First-principles data

Q: What does transition-state theory on rev-vdW-DF2//r²SCAN+rVV10 give for MoCl5 adsorbed on a full inhibitor layer of ethanethiol (bound by EtSH → C2H5S* + ½ H2; 5.0 per nm²), less one molecule per cell, on clean TiN(100) surface (1.78 nm² cell) (remark: not checked against measurements; with estimated vibrations)?
A: The Arrhenius E_des for intact molecular desorption at 400 °C is 2.95 eV, the base-10 logarithm of the rate constant for desorption of the intact molecule in s⁻¹ at 250 °C is -9.2, the base-10 logarithm of the rate constant for desorption of the intact molecule in s⁻¹ at 400 °C is -2.8 and the base-10 logarithm of the rate constant for desorption of the intact molecule in s⁻¹ at 550 °C is 1.2.

Q: What does transition-state theory on ωB97M-V//r²SCAN+rVV10 give for MoO2Cl2 adsorbed on a full inhibitor layer of phenylphosphonic acid (bound by PhPO3H2 + OH* → PC6H6O3* + H2O; 3.4 per nm²) on amorphous SiO2 with 4.1 OH per nm² (1.45 nm² cell) (remark: not checked against measurements; one patch of a glass that a learned potential made; the slab has a lower form; with estimated vibrations)?
A: The Arrhenius E_des for intact molecular desorption at 400 °C is 1.17 eV, the base-10 logarithm of the rate constant for desorption of the intact molecule in s⁻¹ at 250 °C is 6.6, the base-10 logarithm of the rate constant for desorption of the intact molecule in s⁻¹ at 400 °C is 9.2 and the base-10 logarithm of the rate constant for desorption of the intact molecule in s⁻¹ at 550 °C is 10.8.

Task: estimate the transition-state theory on rev-vdW-DF2//r²SCAN+rVV10 result for bis(cyclopentadienyl)cobalt adsorbed on a full inhibitor layer of butanethiol (bound by BuSH → C4H9S* + ½ H2; 5.7 per nm²) on clean Ru(0001) (1.57 nm² cell) (remark: not checked against measurements; with estimated vibrations).
Answer: Arrhenius E_des for intact molecular desorption at 250 °C 0.43 eV, base-10 logarithm of the rate constant for desorption of the intact molecule in s⁻¹ at 150 °C 11.3, base-10 logarithm of the rate constant for desorption of the intact molecule in s⁻¹ at 250 °C 12.3 and base-10 logarithm of the rate constant for desorption of the intact molecule in s⁻¹ at 350 °C 13.0

Task: estimate the transition-state theory on rev-vdW-DF2//r²SCAN+rVV10 result for dimethylbis(methylcyclopentadienyl)hafnium adsorbed on a full inhibitor layer of aniline (bound by aniline → C6H6N* + ½ H2; 2.7 per nm²), less one molecule per cell, on bare W(110) (1.48 nm² cell) (remark: not checked against measurements; with estimated vibrations).
Answer: Arrhenius E_des for intact molecular desorption at 250 °C 0.90 eV, base-10 logarithm of the rate constant for desorption of the intact molecule in s⁻¹ at 150 °C 7.6, base-10 logarithm of the rate constant for desorption of the intact molecule in s⁻¹ at 250 °C 9.7 and base-10 logarithm of the rate constant for desorption of the intact molecule in s⁻¹ at 350 °C 11.1

Q: What does transition-state theory on rev-vdW-DF2//r²SCAN+rVV10 give for (cyclopentadienyl)tris(dimethylamido)hafnium adsorbed on a full inhibitor layer of trimethoxy(phenyl)silane (bound by SiPh(OMe)3 + H* → SiC8H11O2* + CH4O; 2.5 per nm²), less one molecule per cell, on a-HfO2 with a surface OH coverage of 6.7 per nm² (1.19 nm² cell) (remark: not checked against measurements; one patch of a glass that a learned potential made; the reference layer relaxed to a lower form; with estimated vibrations)?
A: The Arrhenius E_des for intact molecular desorption at 250 °C is 0.84 eV, the base-10 logarithm of the rate constant for desorption of the intact molecule in s⁻¹ at 150 °C is 9.1, the base-10 logarithm of the rate constant for desorption of the intact molecule in s⁻¹ at 250 °C is 11.0 and the base-10 logarithm of the rate constant for desorption of the intact molecule in s⁻¹ at 350 °C is 12.3.

Q: What does transition-state theory on optB88-vdW//r²SCAN+rVV10 give for dicarbonyl(cyclopentadienyl)cobalt adsorbed on a full inhibitor layer of acetic acid (bound by AcOH → C2H3O2* + ½ H2; 6.7 per nm²), less one molecule per cell, on bare Cu(111) (1.48 nm² cell) (remark: not checked against measurements; with estimated vibrations)?
A: The Arrhenius E_des for intact molecular desorption at 250 °C is 0.67 eV, the base-10 logarithm of the rate constant for desorption of the intact molecule in s⁻¹ at 150 °C is 9.2, the base-10 logarithm of the rate constant for desorption of the intact molecule in s⁻¹ at 250 °C is 10.7 and the base-10 logarithm of the rate constant for desorption of the intact molecule in s⁻¹ at 350 °C is 11.8.

Q: What does transition-state theory on HSE06-D3(BJ)//r²SCAN+rVV10 give for WF6 adsorbed on a full inhibitor layer of (dimethylamino)trimethylsilane (bound by SiMe3(NMe2) + H* → SiC3H9* + C2H7N; 2.7 per nm²) on a-Al2O3 with a surface OH coverage of 7.2 per nm² (1.11 nm² cell) (remark: not checked against measurements; one patch of a glass that a learned potential made; the slab has a lower form; with estimated vibrations)?
A: The Arrhenius E_des for intact molecular desorption at 400 °C is 0.31 eV, the base-10 logarithm of the rate constant for desorption of the intact molecule in s⁻¹ at 250 °C is 12.4 and the base-10 logarithm of the rate constant for desorption of the intact molecule in s⁻¹ at 400 °C is 13.1.